Computed values

[r2SCAN+rVV10] Na2BaVSe4 (space group I-42m): vanadium site moment = 0.99 μB, selenium site moment = -0.03 μB